Computed values

crystal & space group & case & theory & result \\
\hline
GeSi2O6 & C2 & neutral O vacancy (site 2 of 3), 36-atom cell & HSE06 & computed largest spacing between adjacent energy levels near the Fermi level 6.040 eV; computed HOMO-LUMO energy gap ΔEHL 6.040 eV \\
vanadium tin sulfide (VSnS₄) & P2/m & nanosheet, number of layers: 2 & PBE+D3(BJ) & cleavage energy 0.43 J/m2 \\
potassium gold sulfide (KAuS) & Cmcm & (100) slab, t_film = 9.4 Å & PBEsol & VBM depth below vacuum 4.30 eV \\
In2V2O3S3 & C2 & - & CHGNet 0.3.0 (machine-learned potential) & bulk elastic modulus 58 GPa \\